First-principles data

Within r2SCAN+U, tetragonal neodymium nickel oxide (Nd2NiO4) (P4_2/ncm) is found to have a bulk modulus of 147 GPa.

Be2HfZrTe2 (P21/m) was studied in r2SCAN+rVV10, where its bulk modulus equals 52 GPa.

Within r2SCAN+rVV10, monoclinic As16 Bi31 S31 Tc1 Te1 (Pm) is found to have a bulk modulus of 37 GPa.

monoclinic sodium erbium iodide (Na3ErI6) (C2) was studied in r2SCAN+rVV10, where its bulk modulus equals 13 GPa.

Within r2SCAN+rVV10, cubic silver niobium sulfide (Ag3NbS4) (P-43m) is found to have a bulk modulus of 27 GPa.

Within r2SCAN+rVV10, monoclinic rubidium vanadium nitride (RbVN2) (C2/c) is found to have a bulk modulus of 41 GPa.

β-SO3 (P21/c) was studied in r2SCAN, where its bulk modulus equals 9 GPa.

Within r2SCAN, tetragonal intermetallic FePt2Zn (I4/mmm) is found to have a bulk modulus of 211 GPa.

tetragonal titanium nickel telluride (TiNi5Te2) (I4/mmm) was studied in r2SCAN, where its bulk modulus equals 36 GPa.

Within PBEsol, trigonal aluminum thorium nitride (Al2Th4N3) (P-3m1) is found to have a bulk modulus of 111 GPa.

Within r2SCAN+rVV10, monoclinic As1 Bi1 O5 (C2/c) is found to have a bulk modulus of 62 GPa.

tetragonal barium antimonide (Ba2Sb) (I4/mmm) was studied in PBEsol, where its bulk modulus equals 25 GPa.

Ti2CuHg (P4mm) was studied in r2SCAN, where its bulk modulus equals 121 GPa.

MoPd (P4/nmm) was studied in PBEsol, where its bulk modulus equals 244 GPa.

cubic cobalt tin sulfide (Co4SnS8) (F-43m) was studied in r2SCAN, where its bulk modulus equals 82 GPa.

Within PBEsol, orthorhombic intermetallic LiRhAl2 (Cmme) is found to have a bulk modulus of 125 GPa.

Within r2SCAN, trigonal Si (P-3m1) is found to have a bulk modulus of 71 GPa. Experiment gives Si (diamond, Fd-3m) a bulk modulus of 98 GPa.

Within r2SCAN, rhombohedral intermetallic Ru3Pt (R-3m) (spin polarisation off) is found to have a bulk modulus of 317 GPa.

rhombohedral Ba1 Na1 O6 Sb1 Zr1 (R3) was studied in r2SCAN, where its bulk modulus equals 150 GPa.

Within r2SCAN, cubic lanthanum bismuth oxide (LaBi3O6) (Ia-3) is found to have a bulk modulus of 111 GPa.

rhombohedral B6 O12 W1 (R-3) was studied in PBEsol, where its bulk modulus equals 38 GPa.

tetragonal Cl1 P1 Zn2 (I-42d) was studied in r2SCAN+rVV10, where its bulk modulus equals 51 GPa.

Within r2SCAN, orthorhombic hafnium titanium oxide (HfTi2O6) (Fddd) is found to have a bulk modulus of 197 GPa.

tetragonal titanium silicide (Ti3Si2) (P4/mbm) was studied in r2SCAN, where its bulk modulus equals 153 GPa.